We ran GGA-PBEsol on O3-NaCoO2 (remark: doubtful) and found that its εs is 11.0.

When YTa7O19 (space group P-6c2) (under biaxial strain of +1.5% in the (0001) plane) is calculated with r2SCAN meta-GGA, the εs is 45.7.

When InAlTe2 (space group I-42d) is calculated with GGA-PBEsol, the εs is 29.0.

When C12H30I4N2 (space group C2/m) (P = 1.5 GPa) is calculated with r2SCAN meta-GGA, the εs is 7.0.

We ran GGA-PBEsol on ZrGe4SiN8 (space group I-4) and found that its εs is 16.9.

When RbLiHgTe2 (space group I-4m2) is calculated with DFT-LDA (remark: doubtful), the εs is 14.5.

We ran r2SCAN meta-GGA on Na2UO4 (space group Pbam) (+4.5% shear strain between [100] and [010]) and found that its εs is 10.3.

When C6H6INO (space group P21) is calculated with r2SCAN+D3(BJ), the εs is 3.6.

We ran r2SCAN meta-GGA on alpha-Y2Si2O7 (space group P-1) (uniaxial [001] strain of -1%) and found that its εs is 12.6.

We ran GGA-PBEsol on GaAlP2 (space group P3m1) (under biaxial strain of +1% in the (0001) plane) and found that its εs is 11.7.

When Na5PO4Te (space group P4/nmm) is calculated with r2SCAN+D4, the εs is 6.1.

We ran GGA-PBEsol on Zr3Pt2NiSi3 (space group P3m1) (remark: doubtful) and found that its εs is 22.1.

When Fr2SnH6 (space group P-3m1) is calculated with GGA-PBEsol (remark: doubtful), the εs is 8.8.

We ran GGA-PBEsol on Al4P3As (space group R3m) and found that its εs is 10.8.

We ran GGA-PBEsol on K2PdH3Cl (space group Amm2) and found that its εs is 6.9.

We ran GGA-PBEsol on CaPb2S3 (space group I4/mmm) (remark: doubtful) and found that its εs is 50.8.